{"formula": "BaAuSbTe3", "sg": "No. 11", "case": "(001) slab, top layer Te, then Sb, Te and Ba", "xc": "r²SCAN+rVV10", "change in distance of the outermost Te atoms from the slab midplane on relaxation [Å]": -0.02}
{"formula": "L10-ordered MnIr", "case": "Ti as a dilute alloying solute", "xc": "r²SCAN", "remark": "it replaces Mn; with a chemical potential of -0.91 eV for the replaced atom", "enthalpy of solution from the pure element [eV]": -1.91}
{"formula": "Ru2Si", "sg": "No. 62", "case": "P as a dilute alloying solute", "xc": "r²SCAN", "remark": "it replaces Si; with a chemical potential of -1.32 eV for the replaced atom", "enthalpy of solution from the pure element [eV]": -1.34}
{"formula": "Ag3PO4", "sg": "No. 15", "case": "(10-1) slab, top layer a half-occupied layer of Ag, then O", "xc": "r²SCAN", "specific surface energy [J m-2]": 0.50}